DFT results

crystal	symmetry	functional	magnetization M [μB per atom]
IrTlI<sub>6</sub>	R-3	rev-vdW-DF2	0.00
PdTe2	P-3m1	PBEsol	0.00
MgBi<sub>2</sub>O<sub>6</sub>	P4<sub>2</sub>/mnm	r²SCAN	0.00
BaSeS<sub>3</sub>	R3m	r²SCAN	0.00